a GdRhSi(1 0 1) slab in Pnma (top layer Gd₂Si, then Rh) was studied in r²SCAN, where its surface energy σ equals 1.13 J/m^2.
Within r²SCAN, a 9R Cu(01-12) slab (top layer Cu, then Cu and Cu and, on the other side, top layer Cu, then Cu) is found to have an average surface energy of the two slab faces of 1.75 J/m^2 and a tensile surface stress averaged over both faces and all in-plane directions of 1.3 N/m. Experimentally, Cu (Fm-3m) has a mean surface energy of 1.67 J/m² (solid-vapour, used for boundary data at 1065 C).